Computed values

Crystal  Symmetry  Theory  Result
Cu5AuZnGa2  Cmc21  DFT-r2SCAN  plasma energy ħω_p 6.09 eV; rms electron group velocity at E_F 8.38 ×10⁵ m/s; resistivity–mean free path product (ρλ) 11.6 ×10⁻¹⁶ Ω m²; ω_p,min 5.44 eV; max. plasma freq. 6.59 eV; ρλ along the most favorable axis 10.3 ×10⁻¹⁶ Ω m²
orthorhombic Pt5CoFe6  Immm  DFT-r2SCAN  plasma energy ħω_p 5.56 eV; rms electron group velocity at E_F 4.76 ×10⁵ m/s; resistivity–mean free path product (ρλ) 11.0 ×10⁻¹⁶ Ω m²; ω_p,min 5.39 eV; max. plasma freq. 5.65 eV; ρλ along the most favorable axis 9.33 ×10⁻¹⁶ Ω m²
hexagonal CuTi5  P-62m  DFT-r2SCAN  plasma energy ħω_p 2.37 eV; rms electron group velocity at E_F 1.71 ×10⁵ m/s; resistivity–mean free path product (ρλ) 17.7 ×10⁻¹⁶ Ω m²; ω_p,min 2.06 eV; max. plasma freq. 2.89 eV; ρλ along the most favorable axis 13.1 ×10⁻¹⁶ Ω m²
YPdP  P21/m  DFT-r2SCAN  plasma energy ħω_p 1.03 eV; rms electron group velocity at E_F 2.58 ×10⁵ m/s; resistivity–mean free path product (ρλ) 133 ×10⁻¹⁶ Ω m²; ω_p,min 0.74 eV; max. plasma freq. 1.17 eV; ρλ along the most favorable axis 100 ×10⁻¹⁶ Ω m²
tetragonal YGeS  I4/mmm  DFT-r2SCAN  plasma energy ħω_p 5.46 eV; rms electron group velocity at E_F 8.78 ×10⁵ m/s; resistivity–mean free path product (ρλ) 17.2 ×10⁻¹⁶ Ω m²; ω_p,min 1.15 eV; max. plasma freq. 6.64 eV; ρλ along the most favorable axis 11.9 ×10⁻¹⁶ Ω m²
tetragonal W2SiP  P4mm  DFT-r2SCAN  plasma energy ħω_p 5.09 eV; rms electron group velocity at E_F 7.14 ×10⁵ m/s; resistivity–mean free path product (ρλ) 13.9 ×10⁻¹⁶ Ω m²; ω_p,min 4.99 eV; max. plasma freq. 5.30 eV; ρλ along the most favorable axis 13.5 ×10⁻¹⁶ Ω m²
ScHf2In3  P4/mmm  DFT-r2SCAN  plasma energy ħω_p 4.31 eV; rms electron group velocity at E_F 5.41 ×10⁵ m/s; resistivity–mean free path product (ρλ) 15.3 ×10⁻¹⁶ Ω m²; ω_p,min 2.60 eV; max. plasma freq. 4.95 eV; ρλ along the most favorable axis 11.6 ×10⁻¹⁶ Ω m²
tetragonal EuLiBr4  I41/a  r2SCAN+rVV10  plasma energy ħω_p 0.64 eV; rms electron group velocity at E_F 0.89 ×10⁵ m/s; resistivity–mean free path product (ρλ) 121 ×10⁻¹⁶ Ω m²; ω_p,min 0.47 eV; max. plasma freq. 0.89 eV; ρλ along the most favorable axis 72.4 ×10⁻¹⁶ Ω m²
orthorhombic InIrMg  Fddd  DFT-r2SCAN  plasma energy ħω_p 3.51 eV; rms electron group velocity at E_F 5.16 ×10⁵ m/s; resistivity–mean free path product (ρλ) 22.7 ×10⁻¹⁶ Ω m²; ω_p,min 2.26 eV; max. plasma freq. 4.21 eV; ρλ along the most favorable axis 15.4 ×10⁻¹⁶ Ω m²
Ba2RhCuSb2  P-6m2  r2SCAN+rVV10  plasma energy ħω_p 3.68 eV; rms electron group velocity at E_F 4.86 ×10⁵ m/s; resistivity–mean free path product (ρλ) 19.7 ×10⁻¹⁶ Ω m²; ω_p,min 0.45 eV; max. plasma freq. 4.49 eV; ρλ along the most favorable axis 13.3 ×10⁻¹⁶ Ω m²
monoclinic ZnZr4Sc  C2/c  DFT-r2SCAN  plasma energy ħω_p 2.26 eV; rms electron group velocity at E_F 2.02 ×10⁵ m/s; resistivity–mean free path product (ρλ) 20.8 ×10⁻¹⁶ Ω m²; ω_p,min 2.12 eV; max. plasma freq. 2.34 eV; ρλ along the most favorable axis 18.7 ×10⁻¹⁶ Ω m²
rhombohedral Au6BaGe3  R3  DFT-r2SCAN  plasma energy ħω_p 3.48 eV; rms electron group velocity at E_F 4.72 ×10⁵ m/s; resistivity–mean free path product (ρλ) 20.6 ×10⁻¹⁶ Ω m²; ω_p,min 3.42 eV; max. plasma freq. 3.60 eV; ρλ along the most favorable axis 19.1 ×10⁻¹⁶ Ω m²
orthorhombic Ir11Mg6B5  Pmm2  DFT-r2SCAN  plasma energy ħω_p 4.49 eV; rms electron group velocity at E_F 6.18 ×10⁵ m/s; resistivity–mean free path product (ρλ) 16.0 ×10⁻¹⁶ Ω m²; ω_p,min 2.74 eV; max. plasma freq. 6.24 eV; ρλ along the most favorable axis 8.91 ×10⁻¹⁶ Ω m²
cubic BiAu2Sr  Fm-3m  r2SCAN+rVV10  plasma energy ħω_p 6.20 eV; rms electron group velocity at E_F 8.49 ×10⁵ m/s; resistivity–mean free path product (ρλ) 11.8 ×10⁻¹⁶ Ω m²
orthorhombic Al7Zn5Ca  Imm2  DFT-r2SCAN  plasma energy ħω_p 6.13 eV; rms electron group velocity at E_F 7.90 ×10⁵ m/s; resistivity–mean free path product (ρλ) 11.1 ×10⁻¹⁶ Ω m²; ω_p,min 5.88 eV; max. plasma freq. 6.52 eV; ρλ along the most favorable axis 10.2 ×10⁻¹⁶ Ω m²
hexagonal CuLaP  P-6m2  DFT-r2SCAN  plasma energy ħω_p 3.25 eV; rms electron group velocity at E_F 3.40 ×10⁵ m/s; resistivity–mean free path product (ρλ) 18.7 ×10⁻¹⁶ Ω m²; ω_p,min 2.90 eV; max. plasma freq. 3.42 eV; ρλ along the most favorable axis 16.8 ×10⁻¹⁶ Ω m²
hexagonal Al3Cu2CoHf3  P-62m  DFT-r2SCAN  plasma energy ħω_p 3.04 eV; rms electron group velocity at E_F 3.15 ×10⁵ m/s; resistivity–mean free path product (ρλ) 17.8 ×10⁻¹⁶ Ω m²; ω_p,min 2.61 eV; max. plasma freq. 3.74 eV; ρλ along the most favorable axis 12.9 ×10⁻¹⁶ Ω m²
cubic PtNi4Ta  F-43m  DFT-r2SCAN  plasma energy ħω_p 3.28 eV; rms electron group velocity at E_F 3.02 ×10⁵ m/s; resistivity–mean free path product (ρλ) 14.7 ×10⁻¹⁶ Ω m²; degree of spin polarization of the current -24 %
monoclinic BiGa2La8  C2/m  DFT-r2SCAN  plasma energy ħω_p 2.19 eV; rms electron group velocity at E_F 2.43 ×10⁵ m/s; resistivity–mean free path product (ρλ) 26.6 ×10⁻¹⁶ Ω m²; ω_p,min 1.93 eV; max. plasma freq. 2.53 eV; ρλ along the most favorable axis 20.3 ×10⁻¹⁶ Ω m²
monoclinic Y6Si2AsTe3  C2/m  r2SCAN+rVV10  plasma energy ħω_p 2.95 eV; rms electron group velocity at E_F 6.69 ×10⁵ m/s; resistivity–mean free path product (ρλ) 38.9 ×10⁻¹⁶ Ω m²; ω_p,min 2.46 eV; max. plasma freq. 3.30 eV; ρλ along the most favorable axis 32.4 ×10⁻¹⁶ Ω m²
cubic CuY  Pm-3m  DFT-r2SCAN  plasma energy ħω_p 5.36 eV; rms electron group velocity at E_F 6.55 ×10⁵ m/s; resistivity–mean free path product (ρλ) 11.3 ×10⁻¹⁶ Ω m²
Zr3Ru2Au  P4/mmm  DFT-r2SCAN  plasma energy ħω_p 4.36 eV; rms electron group velocity at E_F 4.75 ×10⁵ m/s; resistivity–mean free path product (ρλ) 13.3 ×10⁻¹⁶ Ω m²; ω_p,min 3.35 eV; max. plasma freq. 4.78 eV; ρλ along the most favorable axis 11.5 ×10⁻¹⁶ Ω m²
orthorhombic GaCu3  Imm2  DFT-r2SCAN  plasma energy ħω_p 7.83 eV; rms electron group velocity at E_F 10.5 ×10⁵ m/s; resistivity–mean free path product (ρλ) 8.69 ×10⁻¹⁶ Ω m²; ω_p,min 7.56 eV; max. plasma freq. 8.19 eV; ρλ along the most favorable axis 7.73 ×10⁻¹⁶ Ω m²
tetragonal Cu4MgCa2Ge3  P-4m2  DFT-r2SCAN  plasma energy ħω_p 4.98 eV; rms electron group velocity at E_F 6.49 ×10⁵ m/s; resistivity–mean free path product (ρλ) 13.7 ×10⁻¹⁶ Ω m²; ω_p,min 4.87 eV; max. plasma freq. 5.04 eV; ρλ along the most favorable axis 13.2 ×10⁻¹⁶ Ω m²
trigonal GaCo3Ti2  P-3m1  DFT-r2SCAN  plasma energy ħω_p 2.52 eV; rms electron group velocity at E_F 3.09 ×10⁵ m/s; resistivity–mean free path product (ρλ) 25.4 ×10⁻¹⁶ Ω m²; ω_p,min 2.37 eV; max. plasma freq. 2.79 eV; ρλ along the most favorable axis 21.5 ×10⁻¹⁶ Ω m²
rhombohedral Pb2CdHgCa4  R-3m  DFT-r2SCAN  plasma energy ħω_p 1.12 eV; rms electron group velocity at E_F 3.88 ×10⁵ m/s; resistivity–mean free path product (ρλ) 177 ×10⁻¹⁶ Ω m²; ω_p,min 1.12 eV; max. plasma freq. 1.13 eV; ρλ along the most favorable axis 176 ×10⁻¹⁶ Ω m²
hexagonal Laves phase Ru2Yb  -  DFT-r2SCAN  plasma energy ħω_p 3.35 eV; rms electron group velocity at E_F 2.04 ×10⁵ m/s; resistivity–mean free path product (ρλ) 11.9 ×10⁻¹⁶ Ω m²; ω_p,min 3.28 eV; max. plasma freq. 3.49 eV; ρλ along the most favorable axis 10.4 ×10⁻¹⁶ Ω m²
tetragonal HfScSb  I4/mmm  DFT-r2SCAN  plasma energy ħω_p 3.55 eV; rms electron group velocity at E_F 3.42 ×10⁵ m/s; resistivity–mean free path product (ρλ) 14.6 ×10⁻¹⁶ Ω m²; ω_p,min 2.85 eV; max. plasma freq. 3.85 eV; ρλ along the most favorable axis 12.7 ×10⁻¹⁶ Ω m²
Zr4Ga3Ge  Pmm2  DFT-r2SCAN  plasma energy ħω_p 3.91 eV; rms electron group velocity at E_F 4.84 ×10⁵ m/s; resistivity–mean free path product (ρλ) 16.0 ×10⁻¹⁶ Ω m²; ω_p,min 2.84 eV; max. plasma freq. 5.20 eV; ρλ along the most favorable axis 8.80 ×10⁻¹⁶ Ω m²
cubic AlCuNiMn  F-43m  DFT-r2SCAN  plasma energy ħω_p 6.94 eV; rms electron group velocity at E_F 7.30 ×10⁵ m/s; resistivity–mean free path product (ρλ) 8.08 ×10⁻¹⁶ Ω m²; degree of spin polarization of the current 53 %
tetragonal RuTa5  P4/mmm  DFT-r2SCAN  plasma energy ħω_p 5.97 eV; rms electron group velocity at E_F 5.77 ×10⁵ m/s; resistivity–mean free path product (ρλ) 8.55 ×10⁻¹⁶ Ω m²; ω_p,min 4.02 eV; max. plasma freq. 6.74 eV; ρλ along the most favorable axis 6.58 ×10⁻¹⁶ Ω m²
La5SnSb4  I4/m  r2SCAN+rVV10  plasma energy ħω_p 2.39 eV; rms electron group velocity at E_F 3.95 ×10⁵ m/s; resistivity–mean free path product (ρλ) 36.8 ×10⁻¹⁶ Ω m²; ω_p,min 2.08 eV; max. plasma freq. 2.91 eV; ρλ along the most favorable axis 24.4 ×10⁻¹⁶ Ω m²